Simulation summary

We ran ωB97M-V/C-PCM//B3LYP-D4 on Si cluster model SiH(SiH₃)₂-H undergoing Si-H oxidation by H₂O₂ in water (stepwise oxidative pathway, 1 M etchant, 4 added explicit waters) (remark: this method missed its lab check) and found that its free energy of the pre-reaction complex with respect to the isolated reactants at 25 °C is 33.5 kJ/mol, its free energy ΔG of the reaction intermediate referenced to infinitely separated reactants (adduct, 25 °C) is 116.6 kJ/mol, its ΔG(TS2) vs. separated reactants (H–O forming, Si–H and O–O breaking, 25 °C) is 146.3 kJ/mol and its Gibbs free energy of the product complex relative to the separated reactants at 25 °C is -380.8 kJ/mol. We ran PBE0-D3(BJ)/SMD//B3LYP-D4 on the aqueous cleavage of the Si-C bond of SiF3-CH2SiH3 (a cluster model of SiC or SiCO) by water (helped by NH3) (explicit solvation by 3 further H2O, 1 mol dm⁻³ etchant, by an associative mechanism) (remark: this method missed its lab check) and found that its free energy of the pre-reaction complex with respect to the isolated reactants at 25 °C is 31.3 kJ/mol, its ΔG‡(TS1) vs. separated reactants (Si–O formation + H transfer, 25 °C) is 33.4 kJ/mol, its free energy ΔG of the reaction intermediate referenced to infinitely separated reactants (adduct, 25 °C) is -14.3 kJ/mol, its ΔG of TS2 relative to the separated reactants (Si–O formation, Si–C cleavage and H transfer, 25 °C) is 116.2 kJ/mol and its Gibbs free energy of the product complex relative to the separated reactants at 25 °C is -105.3 kJ/mol. We ran ωB97M-V/C-PCM//B3LYP-D4 on N(CH₃)₄⁺-assisted Si–N cleavage by aqueous OH⁻ in the Si(CH₂SiH₃)(OH)₂-NHSiH₃ model of SiCN (3 extra explicit H2O, [preassociated etchant] = 1 M, associative mechanism) (remark: this method missed its lab check) and found that its free energy of the pre-reaction complex with respect to the isolated reactants at 25 °C is -20.9 kJ/mol, its Gibbs energy of activation Δ‡G for TS1 measured from the isolated reactants (formation of the Si-O bond, 25 °C) is 36.1 kJ/mol, its Gibbs free energy at 25 °C of adduct intermediate Int1 referenced to the infinitely separated reactants is 10.8 kJ/mol, its TS2 free energy referenced to the free reactants (H-transfer step, T = 25 °C) is 56.4 kJ/mol, its Gibbs energy ΔG of the 2nd intermediate (addition complex) relative to the infinitely separated reactants at 25 °C is 53.9 kJ/mol and its Gibbs energy ΔG of the Si–N bond-breaking transition state TS3 at 25 °C referenced to infinitely separated reactants is 53.5 kJ/mol. We ran PBE0-D3(BJ)/SMD//B3LYP-D4 on splitting of Si(CH₃)(OH)₂–OSiH₃ (a cluster mimicking low-k organosilica) at the Si–O bond by OH⁻ under aqueous conditions (explicit solvation by 4 further H2O, 1 mol dm⁻³ etchant, by an associative mechanism) (remark: this method missed its lab check) and found that its free energy of the pre-reaction complex with respect to the isolated reactants at 25 °C is -17.3 kJ/mol, its Gibbs energy of activation Δ‡G for TS1 measured from the isolated reactants (formation of the Si-O bond, 25 °C) is 53.6 kJ/mol, its free energy ΔG of the reaction intermediate referenced to infinitely separated reactants (adduct, 25 °C) is 31.8 kJ/mol, its Gibbs free energy of TS2 (Si–O bond cleavage) relative to the separated reactants at 25 °C is 42.5 kJ/mol and its Gibbs free energy of the product complex relative to the separated reactants at 25 °C is -17.3 kJ/mol. When the oxidation of the Ge–Si bond in the SiGe cluster model GeH₂(SiH₃)-SiH₃ by H₂O₂ in aqueous solution (stepwise oxidative pathway, 1 M etchant, 4 added explicit waters) is calculated with LC-ωPBE-D3(BJ)/SMD//B3LYP-D4 (remark: this method missed its lab check), the free energy of the pre-reaction complex with respect to the isolated reactants at 25 °C is 26.6 kJ/mol, the ΔG of the pre-cleavage intermediate measured from the separated reactants at 25 °C is 105.4 kJ/mol, the Gibbs energy of the second transition state relative to the separated reactants (Ge-O forms, Ge-Si breaks, O-O breaks and H transfer, 25 °C) is 134.1 kJ/mol and the Gibbs free energy of the product complex relative to the separated reactants at 25 °C is -392.0 kJ/mol. We ran LC-ωPBE-D3(BJ)/SMD//B3LYP-D4 on the aqueous cleavage of the In-N bond of InCl2(H2O)-NHIn(OH)2(H2O) (a cluster model of InN) by acid hydrolysis with H3O⁺ (3 further explicit waters, etchant at 1 mol/L, hydrolysis) (remark: this method missed its lab check; includes the metal's uptake of water; the metal may hold too few waters; forms with a further bridge, which can be much lower, were left out) and found that its free energy of the pre-reaction complex with respect to the isolated reactants at 25 °C is -48.4 kJ/mol, its Gibbs free energy of the TS relative to separated reactants, In-N cleavage with H transfer, at 25 °C is 22.2 kJ/mol and its Gibbs free energy of the product complex relative to the separated reactants at 25 °C is -59.7 kJ/mol. When the Zn-O bond-breaking reaction between HCl and Zn(OH)(H₂O)₂-OSn(OH)₃ in water (model cluster for oxides of In, Ga, Zn or Sn, including IGZO and ITO) (1 M pre-complexed etchant, +3 explicit H2O, new metal-ligand bond forms first) is calculated with LC-ωPBE-D3(BJ)/SMD//B3LYP-D4 (remark: this method missed its lab check; includes the metal's uptake of water; the metal may hold too few waters; forms with a further bridge, which can be much lower, were left out), the free energy of the pre-reaction complex with respect to the isolated reactants at 25 °C is -131.2 kJ/mol, the Gibbs energy of activation Δ‡G for TS1 measured from the isolated reactants (formation of the Zn-Cl bond, 25 °C) is -129.0 kJ/mol, the ΔG(INT) relative to isolated reactants (bond unbroken, new metal-bound group other than H₂O, T = 25 °C) is -154.8 kJ/mol and the Gibbs free energy of TS2 (Zn–O bond cleavage) relative to the separated reactants at 25 °C is -122.7 kJ/mol. We ran DLPNO-CCSD(T)/CBS//B3LYP-D4 plus ωB97M-V/SMD solvation on the aqueous cleavage of the Ge-Si bond of GeH3-SiH3 (a cluster model of SiGe) by acid hydrolysis with H3O⁺ (3 further explicit waters, etchant at 1 mol/L, direct path with no adduct) (remark: this method missed its lab check) and found that its free energy of the pre-reaction complex with respect to the isolated reactants at 25 °C is 35.3 kJ/mol, its relative Gibbs energy of the TS at 25 °C (Ge-O formation, Ge-Si cleavage and 2 H transfers, separated reactants = 0) is 215.3 kJ/mol and its Gibbs free energy of the product complex relative to the separated reactants at 25 °C is 31.1 kJ/mol.